Simulation summary

gas-phase DI channel e⁻ + SiCl₂I₂ → 2e⁻ + SiClI₂⁺ + Cl; PBE0-D3(BJ)//ωB97X-D3(BJ) (remark: not checked against measurements); thermochemical threshold Eth(0 K) 11.77 eV
gas-phase dissociative ionization e⁻ + GaMe(nPr) → GaMe + nPr⁺ (rearranged) + 2 e⁻; CCSD(T)//ωB97X-D3(BJ) (remark: not checked against measurements); thermochemical threshold Eth(0 K) 8.50 eV
clean copper (111) surface, reaction Hf(OtBu)4 → Hf(OtBu)3* + OtBu* (Hf(OtBu)4 = tetrakis(tert-butoxo)hafnium) at a full inhibitor layer of acetylacetone (enol) (bound by Hacac → C5H7O2* + ½ H2; 2.7 per nm²), slab cell with a surface area of 1.48 nm²; r2SCAN+rVV10 (remark: not checked against measurements; an unconfirmed saddle; the inhibitors move aside, over an unknown barrier); ETS relative to the separated reactants 1.12 eV; activation barrier from the adsorbed state 1.88 eV; change in transition-state energy on inhibition, inhibited minus uninhibited, most favourable site on each surface 2.15 eV
anatase-phase TiO₂ with 2 Ti replaced by V and 2 O replaced by N in a cell of 8 formula units, energetically preferred among sampled configurations, mechanically free, P21 structure, axes a ≤ b of the anatase parent cell; PBEsol on r2SCAN+rVV10 geometries (remark: this method missed its lab check); electronic contribution to the permittivity along a 7.42; ion-clamped dielectric constant along b 7.42; ε∞ along c 6.87
protolytic elimination of HCl from SiCl₄ + H₂O to form SiCl₃OH in the gas phase; transition-state theory with Eckart tunneling on ωB97M-V//ωB97X-D3(BJ) (remark: this method missed its lab check on rates); common logarithm of the high-pressure limiting rate coefficient in cm³ molecule⁻¹ s⁻¹ at 100 °C -25.3; common logarithm of the high-pressure limiting rate coefficient in cm³ molecule⁻¹ s⁻¹ at 200 °C -22.6; common logarithm of the high-pressure limiting rate coefficient in cm³ molecule⁻¹ s⁻¹ at 300 °C -20.9; common logarithm of the high-pressure limiting rate coefficient in cm³ molecule⁻¹ s⁻¹ at 400 °C -19.6
reaction 39 NiSi(s) + Ni(iPr-dad)2(g) → 20 Ni2Si(s) + Si3N4(s) + 16 SiC(s) + 16 H2(g), iPr-dad: 1,4-diisopropyl-1,4-diazabutadiene; RPBE//rev-vdW-DF2 (remark: this method missed its lab check, putting depositions too far uphill); ZPE-uncorrected reaction energy (electronic energies only) -2.16 eV; reaction free energy at 200 °C with each gas at 1 bar -13.39 eV; reaction free energy at 300 °C with each gas at 1 bar -15.03 eV; reaction free energy at 400 °C with each gas at 1 bar -16.65 eV
Mo_6 cluster on α-cristobalite SiO₂(101) with 4.9 single silanols per nm²; r2SCAN+rVV10 (remark: this method missed its lab check; reactions weren't searched for, so a lower one may exist); energy of the configuration with broken surface bonds relative to the lowest-energy intact one -2.19 eV
Si(111), with one F on each top Si atom, etch step (*Si)3Si• + CF4(g) → (*Si)3SiF + CF3(g) (the dangling bond taking F from CF4), 1.15 nm² cell; HSE06-D3(BJ)//r2SCAN+rVV10 with a ωB97M-V cluster correction (remark: r2SCAN+rVV10 missed its lab check on barriers; semilocal DFT tends to lower or remove radicals' barriers); activation energy from the adsorbed state 1.51 eV; transition state energy with respect to the separated reactants 1.40 eV; reverse reaction barrier with the products still adsorbed 1.61 eV; overall energy barrier, desorption included (largest energy rise from any state to any later state) 1.51 eV
Si–H cleavage reaction of SiH₃-H with OH⁻ in water, explicit solvation by 3 further H2O, 1 mol dm⁻³ etchant, by an associative mechanism; DLPNO-CCSD(T)/CBS//B3LYP-D4 plus ωB97M-V/SMD solvation (remark: this method missed its lab check); Gibbs energy of activation at 25 °C taken as the largest increase from the reactants or any preceding minimum 73.6 kJ mol⁻¹; log10(k_Eyring/s⁻¹) per bond at 25 °C with 1 mol/L etchant -0.1
gas-phase dissociative ionization e⁻ + Si(CH2SiMe3)(OMe)3 → Si(CH2SiMe3)(OMe)2⁺ + OCH3 + 2 e⁻; ωB97M-V//ωB97X-D3(BJ) (remark: not checked against measurements); thermochemical threshold Eth(0 K) 10.69 eV
hcp Ru(0001) / Zr-terminated CrB-type ZrSi(010) junction, from bottom to top, interface supercell of 15:7 surface cells, strain no more than 2.1%, close-packed rows 5° off those of the crystal before; LAK + Landauer transport (remark: the same calculation in r2SCAN missed its lab check on sharp joins of pure metals; an idealized interface); area-specific resistance 3.41 fΩ m²; electron reflection coefficient R (mean), bottom Ru side incidence 88.7 %; mean R for electrons entering the interface from the upper ZrSi 41.2 %; ballistic Landauer conductance per unit area 0.1905 ×10¹⁵ S/m²
clean molybdenum (110) surface, MoCl5 adsorbed on a full inhibitor layer of butyl(dimethylamino)dimethylsilane (bound by SiMe2(nBu)(NMe2) → SiC8H20N* + ½ H2; 2.0 per nm²), surface cell area 1.54 nm², p = 10 Pa; transition-state theory on optB88-vdW//r2SCAN+rVV10 (remark: not checked against measurements; the adsorbed precursor is ionized, so this holds only at about one per cell; with estimated vibrations); common logarithm of the fraction of sites occupied by the intact molecule at equilibrium at 400 °C, disregarding reactions 0.0